| compound | system | method | result |
|---|---|---|---|
| wurtzite Al0.75Sc0.25N doped with 12.5% Y on the cation sites | σ = 0, Al30Sc12Y6N48 SQS (one configuration), homogeneous P reversal, wurtzite → h-BN-like → inverted wurtzite | r2SCAN+rVV10 | volume per cation site (at the transition state) 23.06 Å³; c/a ratio (at the transition state) 1.270; calculated band gap (at the transition state) 1.95 eV |
| polar orthorhombic (Pca21) ZrO2 with Y on 6.25% of the cation sites and compensating vacancies on 1.56% of the O sites | (001) film at +3% biaxial strain, one quasi-random Zr30Y2O63 cell, uniform polarization reversal with oxygen crossing the cation planes, through Pbcm | r2SCAN+rVV10 | volume per cation site (at the transition state) 34.43 Å³; calculated band gap (at the transition state) 3.20 eV |
| wurtzite AlN doped with 16.7% Y on the cation sites | zero external stress, single Al40Y8N48 SQS cell, lowest-lying free (unconstrained) switching path found, 48-f.u. cell | r2SCAN+rVV10 | volume per cation site (at the transition state) 23.16 Å³; c/a ratio (at the transition state) 1.578; calculated band gap (at the transition state) 3.51 eV |
| polar orthorhombic Hf0.5Zr0.5O2 with Ce substituting for 6.25% of the cations | (001) film with ε_xx = ε_yy = 0% in the film plane, one Hf15Zr15Ce2O64 SQS supercell, homogeneous reversal, former spacer layers carrying the polarization afterwards and former polar layers acting as spacers | r2SCAN+rVV10 | volume per cation site (at the transition state) 34.03 Å³; calculated band gap (at the transition state) 2.66 eV |
| wurtzite AlN with B on 8.33% of the cation sites | stress-free, one quasi-random Al44B4N48 cell | r2SCAN+rVV10 | volume per cation site 19.91 Å³; c/a ratio 1.603; mean internal parameter u 0.3816 |
| polar Pca2₁ phase of ZrO2 with 6.25 cat.% Al and compensating vacancies on 1.56% of O sites | (111) film, 0% biaxial strain, one Zr30Al2O63 SQS, lowest-barrier unconstrained switching path found, 32 f.u. | r2SCAN+rVV10 | volume per cation site (at the transition state) 33.83 Å³; calculated band gap (at the transition state) 4.00 eV |
| polar Pca2₁ phase of HfO2 with 6.25 cat.% Y and compensating vacancies on 1.56% of O sites | (001) thin film under -2% biaxial strain, one quasirandom Hf30Y2O63 supercell | r2SCAN+rVV10 | volume per cation site 32.59 Å³; mean polar displacement of the anions from their fluorite sites 0.284 Å; mean in-plane stress (positive if tensile) -10.0 GPa |
| Mg+Zr co-substituted rocksalt GaN (cation-site fractions: 12.5% Mg, 12.5% Zr) | zero stress, one Ga36Mg6Zr6N48 special quasirandom structure (SQS) | r2SCAN+rVV10 | volume per cation site 19.72 Å³ |